Simulation summary

DFT (r2SCAN) predicts that WMo4 in I4/m has a N_5d(E_F) of W in states/(eV·W atom) of 0.38 and a N_4d(E_F) of Mo in states/(eV·Mo atom) of 0.47.
DFT (r2SCAN) predicts that Ni5Fe7 in Cmmm, no. 65 has a N_3d(E_F) of Fe in states/(eV·Fe atom) of 0.58 and a N_3d(E_F) of Ni in states/(eV·Ni atom) of 0.59.
DFT (r2SCAN) gives Ni9Pt2Cu in P4/mmm a N_3d(E_F) of Ni in states/(eV·Ni atom) of 1.18, a N_5d(E_F) of Pt in states/(eV·Pt atom) of 0.57 and a N_3d(E_F) of Cu in states/(eV·Cu atom) of 0.26.
DFT (r2SCAN) predicts that Zn2PdMg in Pmmn, no. 59 has a N_4d(E_F) of Pd in states/(eV·Pd atom) of 0.16 and a N_3d(E_F) of Zn in states/(eV·Zn atom) of 0.005.
DFT (r2SCAN) predicts that PdVTi in P4/nmm, no. 129 has a N_3d(E_F) of Ti in states/(eV·Ti atom) of 0.95, a N_3d(E_F) of V in states/(eV·V atom) of 0.92 and a N_4d(E_F) of Pd in states/(eV·Pd atom) of 0.19.
DFT (r2SCAN) gives Sc2SiSe in P4/mmm, no. 123 a N_3d(E_F) of Sc in states/(eV·Sc atom) of 0.28, a N_3p(E_F) of Si in states/(eV·Si atom) of 0.25 and a N_4p(E_F) of Se in states/(eV·Se atom) of 0.029.
DFT (r2SCAN) gives Zn4Mg in Cmcm, no. 63 a N_3d(E_F) of Zn in states/(eV·Zn atom) of 0.006.
DFT (r2SCAN) predicts that Pt2Y3Ca2 in C2/m, no. 12 has a N_3d(E_F) of Ca in states/(eV·Ca atom) of 0.32, a N_4d(E_F) of Y in states/(eV·Y atom) of 0.77 and a N_5d(E_F) of Pt in states/(eV·Pt atom) of 0.087.
DFT (r2SCAN) predicts that Al3CrSc2 in P6_3/mmc, no. 194 has a N_3d(E_F) of Sc in states/(eV·Sc atom) of 0.51, a N_3d(E_F) of Cr in states/(eV·Cr atom) of 0.29 and a N_3p(E_F) of Al in states/(eV·Al atom) of 0.10.
DFT (r2SCAN) gives AlGaZn in I4mm, no. 107 a N_3d(E_F) of Zn in states/(eV·Zn atom) of 0.013, a N_4s(E_F) of Ga in states/(eV·Ga atom) of 0.12, a N_4p(E_F) of Ga in states/(eV·Ga atom) of 0.28 and a N_3p(E_F) of Al in states/(eV·Al atom) of 0.26.
DFT (r2SCAN) predicts that CrHf2B2 in P4/mbm, no. 127 has a N_5d(E_F) of Hf in states/(eV·Hf atom) of 0.35, a N_3d(E_F) of Cr in states/(eV·Cr atom) of 0.98 and a N_2p(E_F) of B in states/(eV·B atom) of 0.10.
r2SCAN+rVV10 predicts that Bi2Sc3Te in Fddd, no. 70 has a N_3d(E_F) of Sc in states/(eV·Sc atom) of 0.68, a N_6s(E_F) of Bi in states/(eV·Bi atom) of 0.003, a N_6p(E_F) of Bi in states/(eV·Bi atom) of 0.072, a N_5s(E_F) of Te in states/(eV·Te atom) of 0.003 and a N_5p(E_F) of Te in states/(eV·Te atom) of 0.051.